Calculated properties

Calculations on a surface Cu atom (bonded to O, and to N of the adsorbate; 0.3 Å below the adsorbate-free surface's top heavy atom) beside intact adsorbed SiMe2(NMe2)2 on bare Cu₂O (111) substrate (adsorbate coverage of 0.81 per nm²) with r2SCAN+rVV10 (remark: another termination may be more stable; the surface is metastable, as it has a lower form) yield a bond length Cu-O of 1.88 Å and a bond length Cu-N (to the adsorbate) of 1.97 Å.